N12-SX predicts that the (100) surface of Sr2TeH2 in I4/mmm (8.2 Å film) has a computed band gap of 1.25 eV. HSE06 hybrid DFT gives a (11-20) slab of FrICl₂ in R-3m, no. 166 (9.5-Å-thick slab) a surface energy of 0.06 J/m². r2SCAN meta-GGA gives a Se_P center in ordered Sc₃PTe₁.₅S₀.₅ in P-1, no. 2 (site fraction 1/6) a substitution energy of -0.03 eV. DFT (PBEsol) predicts that a Ti_Sb[0] center (next to 10 Ti) in Ti₁₀PdSb₅ in C2, no. 5 (periodic cell with 32 atoms) has a density of states within about 0.4 eV of the Fermi level of 1.043 states/eV per atom.